Formula & Space group & System & Functional & Result \\
\hline
cubic Y3TiO & #221 & - & PBEsol & density 5.243 g/cm³; mean distance to the nearest neighbour 2.552 Å; lattice constant a 4.713 Å; mean distance from Ti to its 12 nearest neighbours 3.333 Å \\
orthorhombic Cr2Ru5Rh5 & #51 & 2/2 SL & r2SCAN & density 11.68 g/cm³; mean distance to the nearest neighbour 2.608 Å; lattice constant a 3.773 Å; lattice constant b 11.20 Å; lattice constant c 7.564 Å; mean distance from Rh to its 12 nearest neighbours 2.682 Å \\
monoclinic Sc6BC & #10 & 1/1 SL & PBEsol & density 3.068 g/cm³; mean distance to the nearest neighbour 2.505 Å; lattice constant a 5.971 Å; lattice constant b 3.214 Å; lattice constant c 8.382 Å; β of the conventional cell 100.2 ° \\
tetragonal Mo4IrRhCo2 & #123 & 1/1 SL & r2SCAN & density 12.07 g/cm³; mean distance to the nearest neighbour 2.674 Å; lattice constant a 3.782 Å; lattice constant c 7.662 Å; mean distance from Rh to its 12 nearest neighbours 2.684 Å; mean distance from Ir to its 12 nearest neighbours 2.688 Å \\
trigonal Ba2Sr2Pt2AuZn & #156 & 4/4 SL & r2SCAN & density 6.191 g/cm³; mean distance to the nearest neighbour 2.977 Å; lattice constant a 4.595 Å; lattice constant c 32.34 Å; mean distance from Ba to its 6 nearest neighbours 3.350 Å; mean distance from Sr to its 6 nearest neighbours 3.255 Å \\
tetragonal FeCoNi2 & #123 & - & PBEsol & density 9.102 g/cm³; mean distance to the nearest neighbour 2.442 Å; lattice constant a 3.454 Å; lattice constant c 3.550 Å; mean distance from Co to its 12 nearest neighbours 2.465 Å \\
TaNbV2Cr2 & P-4m2 & 2 + 2 superlattice & r2SCAN & density 9.268 g/cm³; mean distance to the nearest neighbour 2.577 Å; lattice constant a 4.959 Å; lattice constant c 6.990 Å; mean distance from Cr to its 6 nearest neighbours 2.453 Å; mean distance from V to its 6 nearest neighbours 2.501 Å \\
Ag6InSn & Cmmm & 1 + 1 superlattice & r2SCAN & density 9.823 g/cm³; mean distance to the nearest neighbour 2.965 Å; lattice constant a 5.978 Å; lattice constant b 8.343 Å; lattice constant c 5.971 Å; mean distance from In to its 12 nearest neighbours 2.971 Å \\
rhombohedral Sc2AsS & #166 & - & r2SCAN & density 4.272 g/cm³; mean distance to the nearest neighbour 2.672 Å; lattice constant a 3.786 Å; lattice constant c 18.50 Å; mean distance from As to its 6 nearest neighbours 2.680 Å \\
Ba2Sr2SeSTe2 & Pmm2 & 1 + 1 superlattice & HSE06 & density 4.665 g/cm³; mean distance to the nearest neighbour 3.220 Å; lattice constant a 4.637 Å; lattice constant b 6.678 Å; lattice constant c 9.380 Å; mean distance from Ba to its 6 nearest neighbours 3.315 Å \\
ZnCdTi2O6 & R3 & 1 + 1 superlattice & HSE06 & density 5.660 g/cm³; mean distance to the nearest neighbour 1.909 Å; lattice constant a 5.220 Å; lattice constant c 13.78 Å; mean distance from Zn to its 6 nearest neighbours 2.149 Å; mean distance from Cd to its 6 nearest neighbours 2.331 Å \\
orthorhombic NbVC2 & #47 & 3/3 SL & r2SCAN & density 6.864 g/cm³; mean distance to the nearest neighbour 2.126 Å; lattice constant a 3.058 Å; lattice constant b 4.358 Å; lattice constant c 9.144 Å; mean distance from Nb to its 6 nearest neighbours 2.202 Å \\
tetragonal ordered NaSr0.5Ca0.5Sb & #115 & 1/1 SL & HSE06 & density 3.276 g/cm³; mean distance to the nearest neighbour 3.237 Å; lattice constant a 5.309 Å; lattice constant c 7.501 Å; mean distance from Ca to its 4 nearest neighbours 3.209 Å; mean distance from Sr to its 4 nearest neighbours 3.293 Å \\
monoclinic ordered GeSe0.25S0.25Te0.5 & #6 & 2/2 SL & r2SCAN+rVV10 & density 5.179 g/cm³; mean distance to the nearest neighbour 2.571 Å; lattice constant a 6.628 Å; lattice constant b 3.917 Å; lattice constant c 16.43 Å; β of the conventional cell 99.02 ° \\
trigonal ordered Cs0.5Rb0.5ZnSb0.5P0.5 & #156 & 1/1 SL & r2SCAN & density 4.423 g/cm³; mean distance to the nearest neighbour 2.917 Å; lattice constant a 4.356 Å; lattice constant c 11.47 Å; mean distance from P to its 3 nearest neighbours 2.515 Å; mean distance from Sb to its 3 nearest neighbours 2.515 Å \\
trigonal ordered Fe2In0.5Ga0.5 & #164 & 1/1 SL & PBEsol & density 8.712 g/cm³; mean distance to the nearest neighbour 2.496 Å; lattice constant a 4.112 Å; lattice constant c 5.309 Å; mean distance from In to its 14 nearest neighbours 2.761 Å; mean distance from Ga to its 14 nearest neighbours 2.685 Å \\